DFT results

Neutral V<sub>Pt</sub> in RhCo<sub>2</sub>Pt [P4/mmm, no. 123] (32-atom cell, from the pure elements) was studied in MACE-MPA-0 (machine-learned potential), where its formation energy equals 2.3 eV.
Within HSE06, neutral V<sub>I</sub> in Pb<sub>2</sub>AsI [R3m, no. 160] (28-atom cell, from the pure elements) (remark: doubtful: it includes the strain energy of another functional's geometry) is found to have a formation energy of 2.1 eV.